DFT results

evGW0@PBEsol gives orthorhombic CdCa2O3 in Immm, orthorhombic a theoretical band gap of 3.54 eV.
r2SCAN gives trigonal Ca2SrAs2 in P-3m1, trigonal (-1.2% isotropic strain within the (0001) plane) an atomic volume of 30.3 Å³/atom.
LDA predicts that monoclinic Pt2Si2S3O3 in Cm, monoclinic (remark: doubtful: it includes the strain energy of another functional's geometry) has an E_f of -1.24 eV atom⁻¹.
r2SCAN gives monoclinic Cu2Ba2O3 in C2/m, monoclinic (remark: doubtful) a mh* (harmonic average over directions) of 3.946 m_0.